Calculated properties

(201)-oriented Th3Si2 surface (space group #127) / GGA-PBE / E_vac − E_F 3.34 eV
(331)-oriented Ba2Rh surface (space group #225) / GGA-PBE / E_vac − E_F 2.29 eV
Ba2Pt (space group R-3m), (0001) surface / GGA-PBE / E_vac − E_F 2.41 eV
(110)-oriented La3Mg4Ge4 surface (space group #71) / r²SCAN / E_vac − E_F 2.40 eV
LaAu (space group Fm-3m), (100) surface / GGA-PBE / E_vac − E_F 3.10 eV
CaThSi3 (space group Cmcm), (010) surface / r²SCAN+rVV10 / E_vac − E_F 2.12 eV
(201)-oriented AcCuC surface (space group #12) / r²SCAN / E_vac − E_F 2.53 eV
(10-10)-oriented Pd9P surface (space group #189) / r²SCAN / E_vac − E_F 4.57 eV
(110)-oriented half-Heusler TiPtSb surface / r²SCAN+rVV10 / E_vac − E_F 4.49 eV
(010)-oriented Ba5Pd2H3 surface (space group #12) / r²SCAN / E_vac − E_F 2.22 eV
(105)-oriented alpha-thorium disilicide surface / GGA-PBE / E_vac − E_F 3.63 eV
(0001)-oriented KScCu2Sn2 surface (space group #166) / r²SCAN / E_vac − E_F 1.72 eV
(010)-oriented ThGa surface (space group #63) / GGA-PBE / E_vac − E_F 2.80 eV
(110)-oriented HfRe surface (space group #221) / GGA-PBE / E_vac − E_F 4.50 eV
(010)-oriented BaTc4Si2 surface (space group #65) / GGA-PBE / E_vac − E_F 1.44 eV
AcThN2 (space group R-3m), (10-14) surface / r²SCAN / E_vac − E_F 2.28 eV
LaThN2 (space group Pmmn), (010) surface / r²SCAN / E_vac − E_F 2.10 eV
(111)-oriented Ca2Ir surface (space group #225) / GGA-PBE / E_vac − E_F 2.57 eV
(001)-oriented Nb2Ni3Pt10 surface (space group #12), no spin / GGA-PBE / E_vac − E_F 5.31 eV
(100)-oriented SrAuPb surface (space group #216) / r²SCAN / E_vac − E_F 3.62 eV
BaAl4 (space group I4/mmm), (101) surface / r²SCAN / E_vac − E_F 2.42 eV
(110)-oriented BaIr4B4 surface (space group #86) / GGA-PBE / E_vac − E_F 2.72 eV
(0001)-oriented Rb4Bi5Te10 surface (space group #166) / r²SCAN / E_vac − E_F 5.94 eV
(001)-oriented KPdGe surface (space group #129) / r²SCAN+rVV10 / E_vac − E_F 1.62 eV
Ba2PtHg (space group Fm-3m), (110) surface / r²SCAN / E_vac − E_F 2.36 eV
(0001)-oriented Ba3Si4H2 surface (space group #166) / r²SCAN+rVV10 / E_vac − E_F 3.18 eV
(211)-oriented beta-TaRu surface / GGA-PBE / E_vac − E_F 4.22 eV
AcAlGe (space group Imma), (001) surface / r²SCAN / E_vac − E_F 4.39 eV
(101)-oriented CaPtGe surface (space group #62) / r²SCAN / E_vac − E_F 2.87 eV
(11-20)-oriented Pt3P2 surface (space group #191) / r²SCAN / E_vac − E_F 5.33 eV
(01-12)-oriented trigonal strontium digermanide surface / GGA-PBE / E_vac − E_F 3.34 eV
CePdBi (space group P63/mmc), (0001) surface / r²SCAN+rVV10 / E_vac − E_F 2.26 eV